- 4H-SiC(0001) surface with every top-layer Si capped by one H, after 1.0 H per nm² are exchanged for Cl, simulation cell with a 0.98 nm² cross-section parallel to the surface: r²SCAN+rVV10 (remark: from a provisional projection; on the hexagonally stacked one of this polytype's two terraces) mean ICOHP of the intact back bonds to C before the modification (surface Si bonded to 1 Cl of the added atoms) -7.02 eV, mean ICOHP of the intact back bonds to C after the modification (surface Si bonded to 1 Cl of the added atoms) -7.22 eV
- diamond(111), with one H on each top C atom, after replacing 13.7 H per nm² by F, simulation cell with a 0.88 nm² cross-section parallel to the surface: r²SCAN+rVV10 (remark: from a provisional projection) mean ICOHP of the intact back bonds to C before the modification (surface C bonded to 1 F of the added atoms) -10.78 eV, mean ICOHP of the intact back bonds to C after the modification (surface C bonded to 1 F of the added atoms) -10.83 eV